{"compound": "Ba2CaAu4Ge3", "space_group": "P-4m2", "method": "r²SCAN", "states at the Fermi level per eV per atom of its element (Ba 5d)": 0.47, "states at the Fermi level per eV per atom of its element (Ca 3d)": 0.32, "states at the Fermi level per eV per atom of its element (Au 5d)": 0.11, "states at the Fermi level per eV per atom of its element (Ge 4s)": 0.040, "states at the Fermi level per eV per atom of its element (Ge 4p)": 0.55}
{"compound": "Au3Sr2As", "space_group": "Fmmm", "method": "r²SCAN", "states at the Fermi level per eV per atom of its element (Sr 4d)": 0.36, "states at the Fermi level per eV per atom of its element (Au 5d)": 0.073, "states at the Fermi level per eV per atom of its element (As 4s)": 0.019, "states at the Fermi level per eV per atom of its element (As 4p)": 0.39}
{"compound": "Al2Zn5Ag4", "space_group": "P2/m", "method": "r²SCAN", "states at the Fermi level per eV per atom of its element (Ag 4d)": 0.051, "states at the Fermi level per eV per atom of its element (Zn 3d)": 0.004, "states at the Fermi level per eV per atom of its element (Al 3p)": 0.30}
{"compound": "In6LaCa5", "space_group": "Cmmm", "method": "r²SCAN", "states at the Fermi level per eV per atom of its element (Ca 3d)": 0.31, "states at the Fermi level per eV per atom of its element (La 5d)": 0.81, "states at the Fermi level per eV per atom of its element (La 4f)": 0.11, "states at the Fermi level per eV per atom of its element (In 5s)": 0.047, "states at the Fermi level per eV per atom of its element (In 5p)": 0.45}
{"compound": "Zn5Ta4", "space_group": "I4/mmm", "method": "r²SCAN", "states at the Fermi level per eV per atom of its element (Ta 5d)": 0.73, "states at the Fermi level per eV per atom of its element (Zn 3d)": 0.014}
{"compound": "PtCa3O6", "space_group": "R-3", "method": "r²SCAN", "states at the Fermi level per eV per atom of its element (Ca 3d)": 0.088, "states at the Fermi level per eV per atom of its element (Pt 5d)": 1.93, "states at the Fermi level per eV per atom of its element (O 2p)": 0.53}
{"compound": "MnRu3", "space_group": "Pmmn", "method": "r²SCAN", "states at the Fermi level per eV per atom of its element (Mn 3d)": 0.53, "states at the Fermi level per eV per atom of its element (Ru 4d)": 0.77}
{"compound": "Rh3Co2", "space_group": "C2/m", "method": "r²SCAN", "states at the Fermi level per eV per atom of its element (Co 3d)": 0.94, "states at the Fermi level per eV per atom of its element (Rh 4d)": 1.11}
{"compound": "La6CO2N2", "space_group": "C2/m", "method": "r²SCAN", "states at the Fermi level per eV per atom of its element (La 5d)": 0.56, "states at the Fermi level per eV per atom of its element (La 4f)": 0.067, "states at the Fermi level per eV per atom of its element (C 2p)": 0.071, "states at the Fermi level per eV per atom of its element (O 2p)": 0.039, "states at the Fermi level per eV per atom of its element (N 2p)": 0.038}
{"compound": "ZnAu2NiSc4", "space_group": "R-3m", "method": "r²SCAN", "states at the Fermi level per eV per atom of its element (Sc 3d)": 0.69, "states at the Fermi level per eV per atom of its element (Ni 3d)": 0.42, "states at the Fermi level per eV per atom of its element (Au 5d)": 0.089, "states at the Fermi level per eV per atom of its element (Zn 3d)": 0.012}
{"compound": "PaPt5", "space_group": "F-43m", "method": "r²SCAN", "states at the Fermi level per eV per atom of its element (Pa 6d)": 0.15, "states at the Fermi level per eV per atom of its element (Pa 5f)": 0.56, "states at the Fermi level per eV per atom of its element (Pt 5d)": 0.26}
{"compound": "BiSnLa", "space_group": "Cmcm", "method": "r²SCAN+rVV10", "states at the Fermi level per eV per atom of its element (La 5d)": 0.36, "states at the Fermi level per eV per atom of its element (La 4f)": 0.073, "states at the Fermi level per eV per atom of its element (Sn 5s)": 0.007, "states at the Fermi level per eV per atom of its element (Sn 5p)": 0.21, "states at the Fermi level per eV per atom of its element (Bi 6s)": 0.035, "states at the Fermi level per eV per atom of its element (Bi 6p)": 0.31}
{"compound": "Ga2AgSr5", "space_group": "I4/mcm", "method": "r²SCAN", "states at the Fermi level per eV per atom of its element (Sr 4d)": 0.59, "states at the Fermi level per eV per atom of its element (Ag 4d)": 0.021, "states at the Fermi level per eV per atom of its element (Ga 4s)": 0.010, "states at the Fermi level per eV per atom of its element (Ga 4p)": 0.72}
{"compound": "AuPtPdSc", "space_group": "I-4m2", "method": "r²SCAN", "states at the Fermi level per eV per atom of its element (Sc 3d)": 0.41, "states at the Fermi level per eV per atom of its element (Pd 4d)": 0.12, "states at the Fermi level per eV per atom of its element (Pt 5d)": 0.14, "states at the Fermi level per eV per atom of its element (Au 5d)": 0.049}
{"compound": "InFe2Sc", "space_group": "Pmma", "method": "r²SCAN", "states at the Fermi level per eV per atom of its element (Sc 3d)": 0.77, "states at the Fermi level per eV per atom of its element (Fe 3d)": 0.53, "states at the Fermi level per eV per atom of its element (In 5s)": 0.036, "states at the Fermi level per eV per atom of its element (In 5p)": 0.33}
{"compound": "RhZrMg2", "space_group": "P4mm", "method": "r²SCAN", "states at the Fermi level per eV per atom of its element (Zr 4d)": 1.31, "states at the Fermi level per eV per atom of its element (Rh 4d)": 0.37}
{"compound": "Sn3RuY3", "space_group": "C2/m", "method": "r²SCAN", "states at the Fermi level per eV per atom of its element (Y 4d)": 0.80, "states at the Fermi level per eV per atom of its element (Ru 4d)": 0.84, "states at the Fermi level per eV per atom of its element (Sn 5s)": 0.021, "states at the Fermi level per eV per atom of its element (Sn 5p)": 0.29}
{"compound": "NiRuGa2", "space_group": "Fm-3m", "method": "r²SCAN", "states at the Fermi level per eV per atom of its element (Ni 3d)": 0.58, "states at the Fermi level per eV per atom of its element (Ru 4d)": 0.73, "states at the Fermi level per eV per atom of its element (Ga 4s)": 0.023, "states at the Fermi level per eV per atom of its element (Ga 4p)": 0.16}
{"compound": "Sc3CS2", "space_group": "Immm", "method": "r²SCAN", "states at the Fermi level per eV per atom of its element (Sc 3d)": 0.48, "states at the Fermi level per eV per atom of its element (C 2p)": 0.064, "states at the Fermi level per eV per atom of its element (S 3p)": 0.047}
{"compound": "Zn2Pt2Ni5", "space_group": "P-1", "method": "r²SCAN", "states at the Fermi level per eV per atom of its element (Ni 3d)": 0.99, "states at the Fermi level per eV per atom of its element (Pt 5d)": 0.48, "states at the Fermi level per eV per atom of its element (Zn 3d)": 0.012}
{"compound": "AgNpSb2", "space_group": "P4/nmm", "method": "r²SCAN", "states at the Fermi level per eV per atom of its element (Np 6d)": 0.12, "states at the Fermi level per eV per atom of its element (Np 5f)": 0.20, "states at the Fermi level per eV per atom of its element (Ag 4d)": 0.016, "states at the Fermi level per eV per atom of its element (Sb 5s)": 0.015, "states at the Fermi level per eV per atom of its element (Sb 5p)": 0.14}
{"compound": "BiPt2Ca8", "space_group": "C2/m", "method": "r²SCAN", "states at the Fermi level per eV per atom of its element (Ca 3d)": 0.42, "states at the Fermi level per eV per atom of its element (Pt 5d)": 0.081, "states at the Fermi level per eV per atom of its element (Bi 6s)": 0.016, "states at the Fermi level per eV per atom of its element (Bi 6p)": 0.17}
{"compound": "D03 AlCu3", "method": "r²SCAN", "states at the Fermi level per eV per atom of its element (Cu 3d)": 0.090, "states at the Fermi level per eV per atom of its element (Al 3p)": 0.40}
{"compound": "Ti5Ga2Te2", "space_group": "Cmce", "method": "r²SCAN", "states at the Fermi level per eV per atom of its element (Ti 3d)": 0.67, "states at the Fermi level per eV per atom of its element (Ga 4s)": 0.004, "states at the Fermi level per eV per atom of its element (Ga 4p)": 0.073, "states at the Fermi level per eV per atom of its element (Te 5s)": 0.004, "states at the Fermi level per eV per atom of its element (Te 5p)": 0.058}